Simulation summary

TiAl3-type Pd3In (I4/mmm), Pt substituting for In, 1 in 8 by HSE03 → DOS near E<sub>F</sub> (about ±0.4 eV) 0.480 states/eV per atom
Y2CuAl7 (P4mm) by DFT-PBEsol → DOS near E<sub>F</sub> (about ±0.4 eV) 0.376 states/eV per atom
MgHfFe4 (F-43m), Zr substituting for Hf, 1 in 4 by optPBE-vdW → DOS near E<sub>F</sub> (about ±0.4 eV) 0.919 states/eV per atom, spin polarization near the Fermi level -5.30 %, net spin magnetic moment per cell 23.94 μ_B, maximum spin magnetic moment on a single atom 1.678 μ_B
BaRu<sub>2</sub>BP (I4mm), neutral point defect V<sub>Ba</sub>, supercell of 25 atoms by HSEsol (remark: doubtful: the average over energy may be far from the value at the Fermi level itself, and can even change the other way) → DOS near E<sub>F</sub> (about ±0.4 eV) 0.263 states/eV per atom
Hf<sub>3</sub>Zr<sub>3</sub>GeSi<sub>2</sub> (P-62m) by AM05 → DOS near E<sub>F</sub> (about ±0.4 eV) 0.671 states/eV per atom
Ba-Sr-Ca compound Ba<sub>4</sub>SrCa<sub>3</sub> (P4/mmm), point defect Zr<sub>Sr</sub>, sublattice concentration 1/4 by r2SCAN+SOC → DOS near E<sub>F</sub> (about ±0.4 eV) 1.531 states/eV per atom
L21 TiCu<sub>2</sub>Al, point defect Zr<sub>Ti</sub>, sublattice concentration 1/8 by HSE12s → DOS near E<sub>F</sub> (about ±0.4 eV) 0.333 states/eV per atom
chromium palladium antimonide Cr<sub>2</sub>Pd<sub>9</sub>Sb (P4/mmm) by revTPSS → DOS near E<sub>F</sub> (about ±0.4 eV) 0.963 states/eV per atom, spin polarization near the Fermi level 45.24 %, maximum spin magnetic moment on a single atom 3.115 μ_B
rhodium tin antimonide Rh<sub>4</sub>Sn<sub>3</sub>Sb (Pm), neutral point defect Sn<sub>i</sub>, supercell of 32 atoms by vdW-DF-C09 (remark: doubtful: a label or description may not fit the structure that was computed) → DOS near E<sub>F</sub> (about ±0.4 eV) 0.429 states/eV per atom
HfZrCN (P4mm), neutral point defect V<sub>Hf</sub> (next to 4 C and 2 N), supercell of 48 atoms by HSE03 → DOS near E<sub>F</sub> (about ±0.4 eV) 0.190 states/eV per atom
palladium boride Pd<sub>3</sub>B (Pnma) by DFT-PBEsol → DOS near E<sub>F</sub> (about ±0.4 eV) 0.388 states/eV per atom
Ca-Pd-Sn compound Ca<sub>2</sub>Pd<sub>6</sub>Sn (P-3), neutral point defect O<sub>i</sub>, supercell of 27 atoms by TM → DOS near E<sub>F</sub> (about ±0.4 eV) 0.454 states/eV per atom
Mo6PtNi (P4/mmm), Re substituting for Mo (next to 8 Mo and 4 Ni), 1 in 24 by DFT-PBEsol → DOS near E<sub>F</sub> (about ±0.4 eV) 0.841 states/eV per atom
Fe-Ga-Al compound Fe<sub>2</sub>GaAl (Fm-3m) by DFT (r2SCAN) → DOS near E<sub>F</sub> (about ±0.4 eV) 1.089 states/eV per atom, spin polarization near the Fermi level -71.49 %, maximum spin magnetic moment on a single atom 2.362 μ_B
Pd-Cu compound PdCu<sub>6</sub> (R-3m) by MGGAC → DOS near E<sub>F</sub> (about ±0.4 eV) 0.285 states/eV per atom
Ti-Pd-Sn compound TiPd<sub>12</sub>Sn<sub>3</sub> (P4/mmm), neutral point defect Sn<sub>Pd</sub> (site 5 of 5), supercell of 32 atoms by DFT (r2SCAN) → DOS near E<sub>F</sub> (about ±0.4 eV) 0.377 states/eV per atom
NbRu2Al (Fm-3m), Ag substituting for Nb, 1 in 8 by DFT-PBEsol → DOS near E<sub>F</sub> (about ±0.4 eV) 0.333 states/eV per atom
Ca4Pd3Cu (Pmm2) by DFT-PBEsol → DOS near E<sub>F</sub> (about ±0.4 eV) 0.369 states/eV per atom
Mg-Zn compound Mg<sub>7</sub>Zn (P-6m2), neutral point defect Zn<sub>Mg</sub> (site 1 of 3), supercell of 48 atoms by rVV10 (remark: doubtful) → DOS near E<sub>F</sub> (about ±0.4 eV) 0.341 states/eV per atom
2H-NbSe2 (P63/mmc) by HSE06+D3(BJ) → DOS near E<sub>F</sub> (about ±0.4 eV) 0.613 states/eV per atom
Pt-Pd-Sn compound Pt<sub>2</sub>Pd<sub>8</sub>Sn (C2/m) by DFT-PBEsol → DOS near E<sub>F</sub> (about ±0.4 eV) 1.167 states/eV per atom, G<sub>H</sub> 58.71 GPa, aggregate Young's modulus Y (VRH) 161.2 GPa, Poisson's ratio ν<sub>H</sub> in the Hill approximation 0.372, polycrystalline P-wave velocity 4.593 km s⁻¹, aggregate shear-wave velocity V<sub>S</sub> 2.070 km s⁻¹
Sc<sub>6</sub>Ge<sub>2</sub>PS<sub>3</sub> (C2/m), neutral point defect V<sub>Ge</sub>, supercell of 36 atoms by r2SCAN+SOC → DOS near E<sub>F</sub> (about ±0.4 eV) 0.305 states/eV per atom
Hf<sub>2</sub>WSi<sub>3</sub>C<sub>6</sub> (P3m1), point defect Ga<sub>Si</sub> (site 2 of 3), sublattice concentration 1/9 by DFT-PBEsol → DOS near E<sub>F</sub> (about ±0.4 eV) 0.211 states/eV per atom
Ta-W compound Ta<sub>4</sub>W<sub>3</sub> (R-3m) by DFT (LDA) → DOS near E<sub>F</sub> (about ±0.4 eV) 0.840 states/eV per atom
nickel zirconium germanide Ni<sub>2</sub>ZrGe<sub>2</sub> (I4/mmm), point defect Zn<sub>Ge</sub>, sublattice concentration 1/10 by hybrid DFT (HSE06) → DOS near E<sub>F</sub> (about ±0.4 eV) 0.440 states/eV per atom
titanium silver carbide Ti<sub>4</sub>AgC<sub>3</sub> (P6<sub>3</sub>/mmc), point defect B<sub>C</sub> (site 2 of 2), 16.7% B doping by DFT-PBEsol → DOS near E<sub>F</sub> (about ±0.4 eV) 0.533 states/eV per atom
magnesium palladium gold phosphide Mg<sub>4</sub>Pd<sub>9</sub>AuP<sub>4</sub> (Cm), close dopant pair by hybrid DFT (HSE06) → DOS near E<sub>F</sub> (about ±0.4 eV) 0.190 states/eV per atom
trigonal BaSi<sub>2</sub>, point defect W<sub>Ba</sub>, sublattice concentration 1/9 by DFT (r2SCAN) → DOS near E<sub>F</sub> (about ±0.4 eV) 0.444 states/eV per atom
zirconium germanide Zr<sub>3</sub>Ge<sub>2</sub> (P4/mbm), neutral point defect V<sub>Zr</sub> (6-fold site), supercell of 30 atoms by DFT (r2SCAN) → DOS near E<sub>F</sub> (about ±0.4 eV) 0.682 states/eV per atom
Co-Cu compound Co<sub>4</sub>Cu (P-6m2), point defect Ag<sub>Cu</sub>, 12.5% Ag doping by DFT (r2SCAN) → DOS near E<sub>F</sub> (about ±0.4 eV) 0.781 states/eV per atom, spin polarization near the Fermi level -66.67 %, net spin magnetic moment per cell 56.27 μ_B, maximum spin magnetic moment on a single atom 1.888 μ_B
Pt-Pd-Zn compound Pt<sub>5</sub>PdZn<sub>2</sub> (Pbam), point defect Cu<sub>Zn</sub>, sublattice concentration 1/8 by hybrid DFT (HSE06) → DOS near E<sub>F</sub> (about ±0.4 eV) 0.653 states/eV per atom
D022 NbAl<sub>3</sub>, point defect In<sub>Al</sub> (site 2 of 2), 6.67% In doping by DFT-PBEsol → DOS near E<sub>F</sub> (about ±0.4 eV) 0.186 states/eV per atom